{"formula": "SrCoN2", "sg": "Cmce", "xc": "PBEsol+DMFT", "largest long-lived d-shell local moment in the paramagnetic state [μ_B]": 0.227, "maximum equal-time d-shell moment [μ_B]": 1.605, "mass enhancement factor": 1.250}
{"formula": "Ti2VSi6", "sg": "C222", "case": "(001) surface plane, t_film = 19.4 Å", "xc": "hybrid DFT (HSE06)", "remark": "doubtful: it includes the strain energy of another functional's geometry", "surface energy [J/m²]": 2.10}
{"formula": "Cr3Si-type V3Au", "xc": "DFT-PBEsol", "a-axis length [Å]": 4.806, "lab value": "a = 4.88 Å (A15)"}
{"formula": "HfZr3Fe4Cu2", "sg": "P1", "xc": "DFT (r2SCAN)", "mean bond length at the Hf site for 15-fold coordination [Å]": 2.965}
{"formula": "Zr4GaSi", "case": "slab cut parallel to the (101) plane, thickness t ≈ 8 Å (ordered-cell indices), Sn substitution at the outermost Ga sites", "xc": "DFT-PBEsol", "theoretical band-gap energy [eV]": 0.00}
{"formula": "Zr6Ni2Si5Ge", "sg": "P1", "case": "dopant pair: middle", "xc": "hybrid DFT (HSE06)", "remark": "doubtful: it includes the strain energy of another functional's geometry", "E(pair) − E(isolated defects) [eV]": 0.089}
{"formula": "Mo3S3Br", "sg": "R-3", "case": "V(Br) (q = 0) center, 28-site supercell, all Δμ = 0 relative to the elemental phases", "xc": "hybrid DFT (HSE06)", "remark": "doubtful: it includes the strain energy of another functional's geometry", "E_f [eV]": 2.85}
{"formula": "Ba2TlNbO6", "sg": "I4/m", "case": "Mg(Tl) center, 1 out of 4", "xc": "DFT-PBEsol", "remark": "doubtful: the moment doesn't fit the electron count, so bands are partly filled on this k-mesh", "theoretical widest DOS gap near the Fermi level EF [eV]": 2.197, "theoretical energy gap between occupied and unoccupied states [eV]": 0.000}
{"formula": "GaAlO3", "sg": "Cm", "case": "N(O) center (site 1 of 9), 1 out of 27", "xc": "DFT (r2SCAN)", "a-axis length [Å]": 15.97, "b-axis lattice constant [Å]": 3.075, "c [Å]": 6.138, "average distance from the impurity site to the 3 nearest atoms [Å]": 1.809, "relative change in volume per atom [%]": 0.528}
{"formula": "HfPd2Cu", "sg": "I4/mmm", "case": "(100) surface plane, t_film = 5.9 Å", "xc": "DFT (r2SCAN)", "density of states within about 0.2 eV of the Fermi energy [states/eV per atom]": 0.979}
{"formula": "V2MoAu", "sg": "P4/mmm", "case": "Hg(Au) center, 1 out of 8", "xc": "hybrid DFT (HSE06)", "density of states within about 0.4 eV of the Fermi energy [states/eV per atom]": 0.785}
{"formula": "δ-WN", "sg": "P-6m2", "case": "Cr substituting for W, 1 in 18", "xc": "PBEsol+DMFT", "largest long-lived d-shell local moment in the paramagnetic state [μ_B]": 3.253, "maximum equal-time d-shell moment [μ_B]": 3.564}